Calculated properties

- rock-salt SrS (space group Fm-3m): DFT-PBEsol (remark: without LO-TO splitting) maximum zone-center phonon frequency (no LO-TO splitting) 185 cm-1 [observed: zone-centre TO phonon = 185 cm⁻¹]
- WTaN₂ (space group Pmm2, orthorhombic), -0.5% isotropic strain within the (010) plane: MACE-MPA-0 (machine-learned potential) (remark: without LO-TO splitting) maximum zone-center phonon frequency (no LO-TO splitting) 534 cm-1
- PtHfS₂Se₂ (space group Pm, monoclinic), under uniaxial strain of -2% in the [010] direction: PBE+D3(BJ) (remark: without LO-TO splitting) maximum zone-center phonon frequency (no LO-TO splitting) 334 cm-1
- NiPdSi₂ (space group P4mm, tetragonal), 1.5 GPa: DFT-PBEsol (remark: without LO-TO splitting) maximum zone-center phonon frequency (no LO-TO splitting) 396 cm-1